First-principles data

HSE06 ΔSCF on r2SCAN+rVV10 geometries run on aminated m-HfO2(001) with 3.8 bridging NH2/nm² and 3.8 bridging OH/nm², surface O atom (bonded to 2 Hf, and to Mo of the adsorbate; accepting an H bond from O; 0.3 Å below the adsorbate-free surface's top heavy atom) beside the adsorbed product of the step N-H* + MoO2Cl2 → N-MoO2Cl* + HCl, 0.95 nm⁻² coverage (remark: its lab check passed, but had no case like this; the surface is metastable, as it has a lower form; the product may have lower forms) finished: O 1s BE (vs. E_vac of the adsorbate-free surface, one-point calibration to experiment) = 534.85 eV, O 1s CLS relative to the substrate component = 0.16 eV
PBEsol ΔSCF on r2SCAN+rVV10 geometries run on hydroxylated α-cristobalite SiO2(101) (single silanols, 4.9 OH/nm²), surface O atom (bonded to Si, and to Mn of the adsorbate; 0.4 Å below the adsorbate-free surface's top heavy atom) beside the adsorbed product of the step O-Mn(EtCp)* + HCOOH → O-Mn(O2CH)* + EtCpH (earlier: Mn(EtCp)2 binds at O-H and loses EtCp as EtCpH), 0.61 nm⁻² coverage (remark: its lab check passed, but had no case like this; the product may have lower forms) finished: O 1s BE (vs. E_vac of the adsorbate-free surface, one-point calibration to experiment) = 536.20 eV, O 1s CLS relative to the substrate component = -1.74 eV
HSE06 ΔSCF on r2SCAN+rVV10 geometries run on hydroxylated α-Al2O3(0001) (15.3 bridging OH/nm²), O atom (in a molecule with no bond to the surface; bonded to C; accepting 2 H bonds from O) of intact adsorbed butanal, 0.73 nm⁻² coverage (remark: less sure, as electrons probably drifted into a level that the hole pulls down) finished: O 1s BE (vs. E_vac of the adsorbate-free surface, one-point calibration to experiment) = 536.82 eV, O 1s CLS relative to the substrate component = 2.66 eV
r2SCAN ΔSCF on r2SCAN+rVV10 geometries run on hydroxylated h-La2O3(0001) with 10.0 OH nm⁻², O atom (in C4H13HfN2O; bonded to H and Hf; accepting an H bond from O) of the adsorbed product of the step O-Hf(NMe2)3* + H2O → O-Hf(NMe2)2(OH)* + HNMe2 (earlier: Hf(NMe2)4 binds at O-H and loses NMe2 as HNMe2), 0.83 nm⁻² coverage (remark: its lab check passed, but had no case like this; one of several forms of this termination; the surface is metastable, as it has a lower form; the product may have lower forms; a little less sure, as it converged slowly) finished: O 1s BE (vs. E_vac of the adsorbate-free surface, one-point calibration to experiment) = 534.38 eV